Task: estimate the transition-state theory on ωB97M-V//r2SCAN+rVV10 result for the reaction O-H* + Mo(MeCp)(CO)2(NO) → O-Mo(CO)2(NO)* + MeCpH (Mo(MeCp)(CO)2(NO) = dicarbonyl(methylcyclopentadienyl)(nitrosyl)molybdenum) at a full inhibitor layer of bis(dimethylamino)dimethylsilane (bound by SiMe2(NMe2)2 + H* → SiC4H12N* + C2H7N; 1.8 per nm²) on non-crystalline Al2O3 with 7.2 surface OH groups per square nanometer (1.11 nm² cell, gas at 10 Pa) (remark: not checked against measurements; an unconfirmed saddle; one patch of a glass that a learned potential made; the slab has a lower form; with estimated vibrations).
Answer: common logarithm of the net per-site reaction rate in s⁻¹ at 150 °C, competition from other reactions ignored -23.5, common logarithm of the net per-site reaction rate in s⁻¹ at 250 °C, competition from other reactions ignored -19.4 and common logarithm of the net per-site reaction rate in s⁻¹ at 350 °C, competition from other reactions ignored -16.6

Q: What does transition-state theory on HSE06-D3(BJ)//r2SCAN+rVV10 give for the reaction Hf(NMe2)4 → HfC8H24N4(H)* (in which the surface's O-H bond parts, with what it took from the surface in brackets; Hf(NMe2)4 = tetrakis(dimethylamido)hafnium) at a full inhibitor layer of trichloro(propyl)silane (bound by Si(nPr)Cl3 + H* → SiC3H7Cl2* + HCl; 2.5 per nm²), less one molecule per cell, on non-crystalline HfO2 with 6.7 surface OH groups per square nanometer (1.19 nm² cell, gas at 10 Pa) (remark: not checked against measurements; a product has no bond to the surface, and might desorb; one patch of a glass that a learned potential made; the product can fall back, so it assumes a further step that takes 1 s; with estimated vibrations)?
A: The common logarithm of the net per-site reaction rate in s⁻¹ at 150 °C, competition from other reactions ignored is -10.1, the common logarithm of the net per-site reaction rate in s⁻¹ at 250 °C, competition from other reactions ignored is -12.1 and the common logarithm of the net per-site reaction rate in s⁻¹ at 350 °C, competition from other reactions ignored is -13.5.

Q: What does transition-state theory on r2SCAN+rVV10 give for the reaction Ru(C6H6)(chd) → Ru(C6H6)* + chd (Ru(C6H6)(chd) = (benzene)(1,3-cyclohexadiene)ruthenium) at a full inhibitor layer of acetic acid (bound by AcOH + OH* → C2H3O2* + H2O; 3.4 per nm²), less one molecule per cell, on non-crystalline SiO2 with 4.1 surface OH groups per square nanometer (1.45 nm² cell, gas at 10 Pa) (remark: not checked against measurements; from a constrained structure, not a true saddle; one patch of a glass that a learned potential made; the constraint may raise the top; the slab has a lower form; the true top may be higher; with estimated vibrations)?
A: The common logarithm of the net per-site reaction rate in s⁻¹ at 150 °C, competition from other reactions ignored is -29.3, the common logarithm of the net per-site reaction rate in s⁻¹ at 250 °C, competition from other reactions ignored is -23.9 and the common logarithm of the net per-site reaction rate in s⁻¹ at 350 °C, competition from other reactions ignored is -20.3.

Q: What does transition-state theory on rev-vdW-DF2//r2SCAN+rVV10 give for the reaction [C8H17O3P]H* + MoCl5 → [C8H17O3P]MoCl4* + HCl at a full inhibitor layer of octylphosphonic acid (bound by OctPO3H2 + NH2* → PC8H18O3* + NH3; 4.3 per nm²), less one molecule per cell, on amorphous Si3N4 with 4.3 NH2 and 4.3 NH per nm² (1.16 nm² cell, gas at 10 Pa) (remark: not checked against measurements; a chelated product may be lower; an unconfirmed saddle; its edge-sharing tetrahedra may be unusually reactive; one patch of a glass that a learned potential made; the reference layer relaxed to a lower form; the separated products may be too high; the slab has a lower form; with estimated vibrations)?
A: The common logarithm of the net per-site reaction rate in s⁻¹ at 250 °C, competition from other reactions ignored is -6.8, the common logarithm of the net per-site reaction rate in s⁻¹ at 400 °C, competition from other reactions ignored is -5.5 and the common logarithm of the net per-site reaction rate in s⁻¹ at 550 °C, competition from other reactions ignored is -4.6.

Task: estimate the transition-state theory on optB88-vdW//r2SCAN+rVV10 result for the reaction Hf(NEtMe)4 → Hf(NEtMe)3* + NEtMe* (Hf(NEtMe)4 = tetrakis(ethylmethylamido)hafnium) at a full inhibitor layer of acetylacetone (enol) (bound by Hacac → C5H7O2* + ½ H2; 2.7 per nm²) on clean Cu(111) (1.48 nm² cell, gas at 10 Pa) (remark: not checked against measurements; a product has no bond to the surface, and might desorb; from a constrained structure, not a true saddle; includes a rearrangement of the surface; the inhibitors move aside, over an unknown barrier; the top may be a constrained point on the way into the layer; with estimated vibrations).
Answer: common logarithm of the net per-site reaction rate in s⁻¹ at 150 °C, competition from other reactions ignored 1.0, common logarithm of the net per-site reaction rate in s⁻¹ at 250 °C, competition from other reactions ignored 0.3 and common logarithm of the net per-site reaction rate in s⁻¹ at 350 °C, competition from other reactions ignored -1.0

Q: What does transition-state theory on rev-vdW-DF2//r2SCAN+rVV10 give for the reaction Mo(cht)(CO)3 → Mo(cht)(CO)2* + CO* (Mo(cht)(CO)3 = tricarbonyl(cycloheptatriene)molybdenum) at a full inhibitor layer of butanethiol (bound by BuSH → C4H9S* + ½ H2; 5.6 per nm²) on pristine (100) surface of TiN (1.78 nm² cell, gas at 10 Pa) (remark: not checked against measurements; from a constrained structure, not a true saddle; its electronic state is in doubt; the final products' energy is unknown; the reference layer relaxed to a lower form; with estimated vibrations)?
A: The common logarithm of the net per-site reaction rate in s⁻¹ at 150 °C, competition from other reactions ignored is -86.5, the common logarithm of the net per-site reaction rate in s⁻¹ at 250 °C, competition from other reactions ignored is -70.6 and the common logarithm of the net per-site reaction rate in s⁻¹ at 350 °C, competition from other reactions ignored is -59.8.

Q: What does transition-state theory on HSE06-D3(BJ)//r2SCAN+rVV10 give for the reaction NH2* + aniline → NHPh* + NH3 on Si(100)-(2×1), with one NH2 and one H on each dimer, and every NH2 on the same side of the row (1.18 nm² cell, gas at 10 Pa) (remark: r2SCAN+rVV10 missed its lab check on sticking probabilities; with estimated vibrations)?
A: The common logarithm of the net per-site reaction rate in s⁻¹ at 150 °C, competition from other reactions ignored is -10.1, the common logarithm of the net per-site reaction rate in s⁻¹ at 250 °C, competition from other reactions ignored is -8.4, the common logarithm of the net per-site reaction rate in s⁻¹ at 350 °C, competition from other reactions ignored is -7.3 and the common logarithm of the net per-site reaction rate in s⁻¹ at 450 °C, competition from other reactions ignored is -6.4.

Task: estimate the transition-state theory on rev-vdW-DF2//r2SCAN+rVV10 result for the reaction [C2H3O2]* + Ru(tmm)(CO)3 → [C2H3O2]Ru(tmm)(CO)2* + CO (Ru(tmm)(CO)3 = tricarbonyl(trimethylenemethane)ruthenium) at a full inhibitor layer of acetic acid (bound by AcOH → C2H3O2* + ½ H2; 7.6 per nm²) on clean Ru(0001) (1.57 nm² cell, gas at 10 Pa) (remark: not checked against measurements; an unconfirmed saddle; with estimated vibrations).
Answer: common logarithm of the net per-site reaction rate in s⁻¹ at 150 °C, competition from other reactions ignored -25.5, common logarithm of the net per-site reaction rate in s⁻¹ at 250 °C, competition from other reactions ignored -20.9 and common logarithm of the net per-site reaction rate in s⁻¹ at 350 °C, competition from other reactions ignored -17.7

Task: estimate the transition-state theory on optB88-vdW//r2SCAN+rVV10 result for the reaction HfCp(NMe2)3 → C11H22HfN3* + H* (by C-H scission; HfCp(NMe2)3 = (cyclopentadienyl)tris(dimethylamido)hafnium) at a full inhibitor layer of butylphosphonic acid (bound by BuPO3H2 → PC4H10O3* + ½ H2; 5.4 per nm²) on bare W(110) (1.48 nm² cell, gas at 10 Pa) (remark: not checked against measurements; a surface atom is drawn up, over an unknown barrier; from a constrained structure, not a true saddle; the final products' energy is unknown; with estimated vibrations).
Answer: common logarithm of the net per-site reaction rate in s⁻¹ at 150 °C, competition from other reactions ignored -114.1, common logarithm of the net per-site reaction rate in s⁻¹ at 250 °C, competition from other reactions ignored -93.7 and common logarithm of the net per-site reaction rate in s⁻¹ at 350 °C, competition from other reactions ignored -79.8

Q: What does transition-state theory on ωB97M-V//r2SCAN+rVV10 give for the reaction O-H* + MoO2Cl2 → O-MoO2Cl* + HCl at a full inhibitor layer of ethanol (bound by EtOH + OH* → C2H5O* + H2O; 3.4 per nm²) on amorphous WO3 with 4.1 OH per nm² (a model of tungsten's native oxide) (1.46 nm² cell, gas at 10 Pa) (remark: not checked against measurements; one patch of a glass that a learned potential made; with estimated vibrations)?
A: The common logarithm of the net per-site reaction rate in s⁻¹ at 250 °C, competition from other reactions ignored is -3.3, the common logarithm of the net per-site reaction rate in s⁻¹ at 400 °C, competition from other reactions ignored is -2.6 and the common logarithm of the net per-site reaction rate in s⁻¹ at 550 °C, competition from other reactions ignored is -2.1.

Q: What does transition-state theory on optB88-vdW//r2SCAN+rVV10 give for the reaction Ru(tmm)(CO)3 → C7H5O3Ru* + H* (by C-H scission; Ru(tmm)(CO)3 = tricarbonyl(trimethylenemethane)ruthenium) at a full inhibitor layer of butanethiol (bound by BuSH → C4H9S* + ½ H2; 6.1 per nm²) on clean Co(0001) (1.47 nm² cell, gas at 10 Pa) (remark: not checked against measurements; from a constrained structure, not a true saddle; the final products' energy is unknown; the inhibitors move aside, over an unknown barrier; the top may be a constrained point on the way into the layer; with estimated vibrations)?
A: The common logarithm of the net per-site reaction rate in s⁻¹ at 150 °C, competition from other reactions ignored is -77.8, the common logarithm of the net per-site reaction rate in s⁻¹ at 250 °C, competition from other reactions ignored is -63.2 and the common logarithm of the net per-site reaction rate in s⁻¹ at 350 °C, competition from other reactions ignored is -53.2.

Q: What does transition-state theory on rev-vdW-DF2//r2SCAN+rVV10 give for the reaction aniline → NHPh* + H* (by N-H scission) on bare NiAl(110) (0.92 nm² cell, gas at 10 Pa) (remark: this method missed its lab check on sticking probabilities; assumes that the H is carried off)?
A: The common logarithm of the net per-site reaction rate in s⁻¹ at 150 °C, competition from other reactions ignored is 0.4, the common logarithm of the net per-site reaction rate in s⁻¹ at 250 °C, competition from other reactions ignored is 0.2, the common logarithm of the net per-site reaction rate in s⁻¹ at 350 °C, competition from other reactions ignored is 0.2 and the common logarithm of the net per-site reaction rate in s⁻¹ at 450 °C, competition from other reactions ignored is 0.2.

Q: What does transition-state theory on HSE06-D3(BJ)//r2SCAN+rVV10 give for the reaction [C4H9O]* + Ru(tmm)(CO)3 → [C4H9O]Ru(tmm)(CO)2* + CO (Ru(tmm)(CO)3 = tricarbonyl(trimethylenemethane)ruthenium) at a full inhibitor layer of butanal (bound by butanal + H* → C4H9O*; 3.0 per nm²) on hydroxylated m-ZrO2(-111), bridging OH coverage 4.5 nm⁻² (1.33 nm² cell, gas at 10 Pa) (remark: not checked against measurements; an unconfirmed saddle; the separated products may be too high; with estimated vibrations)?
A: The common logarithm of the net per-site reaction rate in s⁻¹ at 150 °C, competition from other reactions ignored is -19.7, the common logarithm of the net per-site reaction rate in s⁻¹ at 250 °C, competition from other reactions ignored is -16.0 and the common logarithm of the net per-site reaction rate in s⁻¹ at 350 °C, competition from other reactions ignored is -13.5.

Task: estimate the transition-state theory on rev-vdW-DF2//r2SCAN+rVV10 result for the reaction [C4H9S]* + TiCl4 → Cl* + [C4H9S]TiCl3 at a full inhibitor layer of butanethiol (bound by BuSH + OH* → C4H9S* + H2O; 2.7 per nm²), less one molecule per cell, on amorphous TiO2 with 4.1 OH per nm² (1.46 nm² cell, gas at 10 Pa) (remark: not checked against measurements; in the adsorbed product the ligand only bridges to the surface; no saddle was found; one patch of a glass that a learned potential made; the products lie above the transition state; with estimated vibrations).
Answer: common logarithm of the net per-site reaction rate in s⁻¹ at 150 °C, competition from other reactions ignored 1.7, common logarithm of the net per-site reaction rate in s⁻¹ at 250 °C, competition from other reactions ignored 4.0 and common logarithm of the net per-site reaction rate in s⁻¹ at 350 °C, competition from other reactions ignored 4.1

Task: estimate the transition-state theory on r2SCAN+rVV10 result for the reaction Ru(tmm)(CO)3 → C7H5O3Ru* + H* (by C-H scission; Ru(tmm)(CO)3 = tricarbonyl(trimethylenemethane)ruthenium) at a full inhibitor layer of (dimethylamino)trimethylsilane (bound by SiMe3(NMe2) → SiC5H14N* + ½ H2; 1.8 per nm²) on clean Pt(111) (1.67 nm² cell, gas at 10 Pa) (remark: not checked against measurements; other bonds change too; the inhibitors move aside, over an unknown barrier; with estimated vibrations).
Answer: common logarithm of the net per-site reaction rate in s⁻¹ at 150 °C, competition from other reactions ignored -10.1, common logarithm of the net per-site reaction rate in s⁻¹ at 250 °C, competition from other reactions ignored -8.6 and common logarithm of the net per-site reaction rate in s⁻¹ at 350 °C, competition from other reactions ignored -7.5

Q: What does transition-state theory on rev-vdW-DF2//r2SCAN+rVV10 give for the reaction Ru(tmm)(CO)3 → C7H5O3Ru* + H* (by C-H scission; Ru(tmm)(CO)3 = tricarbonyl(trimethylenemethane)ruthenium) at a full inhibitor layer of acetylacetone (enol) (bound by Hacac → C5H7O2* + ½ H2; 3.3 per nm²) on clean Mo(110) (1.54 nm² cell, gas at 10 Pa) (remark: not checked against measurements; assumes that the H is carried off; with estimated vibrations)?
A: The common logarithm of the net per-site reaction rate in s⁻¹ at 150 °C, competition from other reactions ignored is -32.3, the common logarithm of the net per-site reaction rate in s⁻¹ at 250 °C, competition from other reactions ignored is -26.7 and the common logarithm of the net per-site reaction rate in s⁻¹ at 350 °C, competition from other reactions ignored is -22.9.